DFT results

crystal; symmetry; case; functional; remark; defect formation energy [eV]; experimental value
rock-salt ZrN; Fm-3m; neutral N vacancy, 32-atom cell, Zr-rich; WC; doubtful: it includes the strain energy of another functional's geometry; -0.36; -
hexagonal ordered Mg₀.₅Zn₀.₅O; P-6m2; neutral fluorine in an interstitial position, 32 atoms per supercell, pure elements as reference; LAK; doubtful: it includes the strain energy of another functional's geometry; -0.60; -
triclinic ordered In₀.₅Ga₀.₅Se₀.₇₅Te₀.₂₅; P1; neutral indium-on-gallium antisite (next to 1 Ga and 3 Se), +1% biaxial epitaxial strain on (100) (ordered-phase indexing), 32-atom simulation cell, elemental phases as reference; PET-OMat-S+D3(BJ) (machine-learned potential); -; -0.03; -
wurtzite AlN; P63mc; neutral H interstitial, 48-atom cell, Al-rich; MACE-MPA-0 (machine-learned potential); -; 2.20; -
SnGe2; P3m1; neutral Sn vacancy (site 2 of 2), 24-atom cell, Sn-rich; DFT (PBEsol); -; 1.77; -
cubic perovskite rubidium magnesium hydride; -; neutral native magnesium interstitial, 40 atoms per supercell, pure elements as reference; PBEsol+D3(BJ); doubtful: it includes the strain energy of another functional's geometry; 5.00; -
rhombohedral MgZn₂O₃; R3; neutral oxygen vacancy (site 1 of 4), 24 atoms per supercell, pure elements as reference; MACE-MPA-0 (machine-learned potential); -; 4.36; -
SnMo3S8; P-6m2; neutral Sn-on-S antisite (site 3 of 4), 36-atom cell, from the pure elements; MACE-MPA-0 (machine-learned potential); doubtful: it includes the strain energy of another functional's geometry; 2.46; -
orthorhombic aluminium antimonide; Cmc2₁; neutral native aluminum interstitial, biaxially strained by -1% in the (10-10) plane, supercell of 32 atoms, antimony-rich; DFT (PBE); -; 2.42; -
Nb₂CAl MAX phase; P6₃/mmc; neutral aluminum vacancy, 32 atoms per supercell, pure elements as reference; PET-OMAD-S (machine-learned potential); -; 2.72; -
rhombohedral graphite (carbon); R-3m; neutral monovacancy, (0001) biaxial strain ε = -0.75%, 32-atom cell, relative to the pure elements; rev-vdW-DF2; -; 7.84; C (graphite, P63/mmc): vacancy formation energy 7 eV
ordered Al₀.₅In₀.₂₅Ga₀.₂₅Se; -; neutral aluminum vacancy (next to 1 In and 3 Se) in a sheet, 32 atoms per supercell, pure elements as reference; DFT (PBE); -; 2.41; -